r2SCAN+rVV10 predicts that a Mo atom (in Cl2MoO; bonded to O and 2 Cl, and to 2 Si and 2 Ti of the surface) of reacted MoOCl4 (split into Cl2Mo (on Si and Ti), O (on Si and Ti) and 2 × Cl (on Ti)) on bare C54-phase TiSi2(001) (0.64 nm⁻² coverage) (remark: the thin slab distorts; the surface is metastable, as it has a lower form; other products may be lower) has a largest Mo(adsorbate)–Ti(surface) bond distance of 3.05 angstrom and a height above the topmost non-hydrogen atom of the adsorbate-free surface of 1.7 angstrom.